hybrid DFT (HSE06) predicts that Co1 Fe2 Pt3 (space group P2/m) has a N(E) within ~0.2 eV of E_F of 0.390 states/eV per atom, a degree of spin polarisation around E_F of -47.08 % and a largest on-site spin moment of 3.567 μB.